Calculated properties

Formula & Symmetry & System & Theory & Result \\
\hline
Hf2 Hg3 Rh1 & P4mm, No. 99 & - & PBEsol & density of electronic states g(E) within roughly 0.2 eV on either side of the Fermi level 0.580 states/eV per atom \\
antiperovskite Sc3InN & Pm-3m & - & r2SCAN & density of electronic states g(E) within roughly 0.2 eV on either side of the Fermi level 0.481 states/eV per atom \\
Ge1 Mn1 N1 Sc6 & F-43m, No. 216 & - & PBEsol & density of electronic states g(E) within roughly 0.2 eV on either side of the Fermi level 0.964 states/eV per atom; spin polarization ratio near the Fermi energy -22.02 %; maximum local spin moment 3.637 Bohr magnetons \\
Lu4 N1 O3 & Pm-3m, No. 221 & - & vdW-DF-C09 & density of electronic states g(E) within roughly 0.2 eV on either side of the Fermi level 0.298 states/eV per atom; isotropic shear modulus μ (Hill approximation) 105.3 GPa; Young's modulus E in the Hill approximation 262.1 GPa; stiffness matrix element C11 390.8 GPa; stiffness matrix element C12 61.69 GPa; stiffness matrix element C44 77.43 GPa \\
Pd5Cu3 & P4/mmm & +1.5% shear strain between [100] and [001] & r2SCAN & density of electronic states g(E) within roughly 0.2 eV on either side of the Fermi level 0.947 states/eV per atom; strain energy per atom 0.879 meV atom⁻¹; τ_shear 1.362 GPa \\
Au4 Mo1 & I4/mmm, No. 139 & - & HSE06 & density of electronic states g(E) within roughly 0.2 eV on either side of the Fermi level 0.402 states/eV per atom \\
Mo1 Pt3 Si5 & P3m1, No. 156 & - & mBEEF & density of electronic states g(E) within roughly 0.2 eV on either side of the Fermi level 0.483 states/eV per atom \\
Co7 Ta1 & Fm-3m, No. 225 & - & PBEsol+SOC & density of electronic states g(E) within roughly 0.2 eV on either side of the Fermi level 1.138 states/eV per atom; maximum local spin moment 1.860 Bohr magnetons; largest absolute orbital contribution to an atom's magnetic moment 0.088 Bohr magnetons \\